First-principles data

Ge₃SiO₈ (space group R-3, rhombohedral), same cell size and shape as Sn₃SiO₈ / PBEsol / average distance from each atom to its closest neighbor: 1.950 angstrom / average nearest-neighbor distance at the 6-coordinate Ge site: 2.060 angstrom
Pb₃Zr₂HfO₉ (space group Pm, monoclinic), same cell size and shape as Pb₃Zr₂TiO₉ / PBEsol / average distance from each atom to its closest neighbor: 2.084 angstrom / average nearest-neighbor distance at the 5-coordinate Hf site: 2.030 angstrom
tellurium monoiodide, nanosheet, +1.5% in-plane biaxial strain / PBEsol / average distance from each atom to its closest neighbor: 2.889 angstrom / geometric thickness (center to center of the outermost atoms): 4.522 angstrom / shortest I nearest-neighbour distance: 2.773 angstrom / distance from iodine to the furthest atom in its first coordination sphere: 3.623 angstrom
silicon dioxide (space group I-42d, tetragonal) / LDA (remark: doubtful) / average distance from each atom to its closest neighbor: 1.608 angstrom
antiperovskite Sm₃InN, ε = +1.5% along [001], all other strain components zero / PBE / average distance from each atom to its closest neighbor: 2.719 angstrom / shortest In nearest-neighbour distance: 3.541 angstrom / distance from indium to the furthest atom in its first coordination sphere: 3.568 angstrom
In₃AlN₄ (space group R3m, rhombohedral), +1.6% biaxial strain in (0001), no Poisson relaxation / PBE / average distance from each atom to its closest neighbor: 2.091 angstrom / shortest Al nearest-neighbour distance: 1.885 angstrom / distance from aluminum to the furthest atom in its first coordination sphere: 2.093 angstrom
BaFCl (space group P4/nmm, tetragonal), -1.5% biaxial strain in (100), no Poisson relaxation / PBEsol / average distance from each atom to its closest neighbor: 2.765 angstrom / shortest F nearest-neighbour distance: 2.592 angstrom / distance from fluorine to the furthest atom in its first coordination sphere: 2.613 angstrom
cobalt disulfide (space group Pa-3, cubic), ferromagnetic / PBEsol (remark: doubtful) / average distance from each atom to its closest neighbor: 2.206 angstrom